Simulation summary

Compound, Space group, Case, Method, Remark, Energy of substitution [eV]
Y2Sc3In3N8, "C2/m, no. 12", "P-on-N substitution (P_N) (site 3 of 5), substitution level 1/16", GGA-PBEsol, -, 2.48
Cd5SSeTe3, "P1, no. 1", "In-on-Cd substitution (In_Cd) (next to 1 S, 2 Se and 1 Te), substitution level 1/15", optPBE-vdW, doubtful: it includes the strain energy of another functional's geometry, 0.67
ScIn2N3, "Cc, no. 9", "Pb-on-In substitution (Pb_In) (site 2 of 2), substitution level 1/12", HSE, -, 2.45
SnSi2, "P2/m, no. 10", "As-on-Si substitution (As_Si) (site 2 of 4), substitution level 1/16", GGA-PBEsol, -, 0.13
Cu3AsS4, "P-43m, no. 215", "Mg-on-As substitution (Mg_As), substitution level 1/4", HSE, doubtful: it includes the strain energy of another functional's geometry, -1.13
PdTl2, I4/mcm, "Cd substituting for Pd, 1 in 8", GGA-PBEsol, -, 0.85
Hf4TiC5, "I4/m, no. 87", "Sc-on-Ti substitution (Sc_Ti), substitution level 1/4", optPBE-vdW, doubtful: it includes the strain energy of another functional's geometry, 0.44
W3MoS5Te3, "P3m1, no. 156", "Nb-on-W substitution (Nb_W) (site 1 of 3), substitution level 1/9", DFT-LDA, doubtful: it includes the strain energy of another functional's geometry, -0.97
SC16 GaAs, "Pa-3, no. 205", "Ca-on-Ga substitution (Ca_Ga), substitution level 1/16", HSE, doubtful: it includes the strain energy of another functional's geometry, -0.29
Ti3Pt4Si4, "C2/m, no. 12", "Ga-on-Si substitution (Ga_Si) (next to 6 Pt and 3 Ti), substitution level 1/12", r²SCAN, -, 0.43
YCo2SiP, "I4mm, no. 107", "Ni-on-Co substitution (Ni_Co), substitution level 1/10", DFT-LDA, doubtful: it includes the strain energy of another functional's geometry, 0.11
Lu2ScAlO6, "R3, no. 146", "Zr-on-Sc substitution (Zr_Sc), substitution level 1/4", GGA-PBEsol, -, 1.79
Fe2Si, "P-3m1, no. 164", "Cu-on-Fe substitution (Cu_Fe) (next to 3 Fe and 5 Si), substitution level 1/24", PET-OMat-S (machine-learned potential), -, 0.98
MgZr3N, "Pmmm, no. 47", "S-on-N substitution (S_N), substitution level 1/6", MS0, doubtful: it includes the strain energy of another functional's geometry, 1.52
RuCo8S8, "I4/mmm, no. 139", "Se-on-S substitution (Se_S) (4-fold site), substitution level 1/16", PET-OMat-S (machine-learned potential), -, 0.62
Bi2Ge3O9, "P63/m, no. 176", "Ti-on-Ge substitution (Ti_Ge), substitution level 1/6", r2SCAN+rVV10, -, -4.08
Y4AsSe3, "Pm-3m, no. 221", "Lu-on-Y substitution (Lu_Y) (next to 2 As and 4 Se), substitution level 1/16", HSE, -, 0.41
Bi3SeS3, P21/m, "Sb substituting for Se, 1 in 4", GGA-PBEsol, doubtful, 0.62
Mn2CoGe, "F-43m, no. 216", "Au-on-Co substitution (Au_Co), substitution level 1/8", GGA-PBEsol, -, 2.12
chalcopyrite CuInTe2, -, "Sc-on-Cu substitution (Sc_Cu), substitution level 1/8", mBEEF, doubtful: it includes the strain energy of another functional's geometry, -0.60
cubic elpasolite Cs2KInCl6, -, "Pb-on-In substitution (Pb_In), substitution level 1/4", r2SCAN+rVV10, -, 2.21
orthorhombic PtSi, "Pnma, no. 62", "Re-on-Pt substitution (Re_Pt), substitution level 1/16", r²SCAN, -, 0.58
TiCu7Al5, "C2, no. 5", "Zn-on-Al substitution (Zn_Al) (next to 6 Cu), substitution level 1/10", HSE, -, 0.56
FeIr4Co3, "C2/m, no. 12", "Ni-on-Ir substitution (Ni_Ir), substitution level 1/16", r2SCAN+rVV10, doubtful: it includes the strain energy of another functional's geometry, -0.33